First-principles data

Calculations on a surface Ru atom (bonded to 9 Ru, and to F of the adsorbate; level with the adsorbate-free surface's top heavy atom; one of 2 alike) beside intact adsorbed hexafluorobutadiene on bare (0001)-oriented ruthenium surface (coverage 0.99 × 10¹⁴ cm⁻²) with r2SCAN+rVV10 yield a shortest Ru–Ru bond of 2.56 Å, a d_max(Ru–Ru) of 2.76 Å and a surface–adsorbate Ru–F bond length of 2.41 Å.